Calculations on a S substitutional on O in triclinic Hg2OCl (P-1) (1 out of 8) with mBEEF yield a calculated widest gap near the Fermi level of 1.965 eV and a calculated gap between filled and empty levels of 1.965 eV. With HSE, we obtain for neutral As on the Ga site (site 3 of 5) in trigonal Ga5AlP5As (P3m1) (periodic cell with 48 atoms) a calculated widest gap near the Fermi level of 0.497 eV and a calculated gap between filled and empty levels of 0.497 eV. With GAM, we obtain for trigonal GaB2P2Sb (P3m1) a calculated widest gap near the Fermi level of 0.508 eV and a calculated gap between filled and empty levels of 0.508 eV. With HSEsol, we obtain for a neutral Se vacancy (site 6 of 6) in a sheet of ScBiSb2Se6 (20-atom cell) a calculated widest gap near the Fermi level of 0.960 eV and a calculated gap between filled and empty levels of 0.960 eV. With HSE, we obtain for Zn substituting for Na in NaLaTl2I6 (R3) (1 in 4) a calculated widest gap near the Fermi level of 1.631 eV, a calculated gap between filled and empty levels of 1.179 eV, a net spin moment of the cell of 1 μB and a largest spin moment on one atom of 0.318 μB. Calculations on CdZn3S2Se2 (P-4m2) with HSE yield a calculated widest gap near the Fermi level of 2.341 eV and a calculated gap between filled and empty levels of 2.341 eV. Calculations on a Sb substitutional on As (site 4 of 4) in monoclinic In4GaPAs4 (Cm) (8.33% Sb substitution) with r2SCANh+SOC yield a calculated widest gap near the Fermi level of 0.680 eV and a calculated gap between filled and empty levels of 0.680 eV. Calculations on Sn4GeS4Se6 (P3m1) with r2SCAN+D3(BJ) yield a calculated widest gap near the Fermi level of 0.298 eV and a calculated gap between filled and empty levels of 0.298 eV.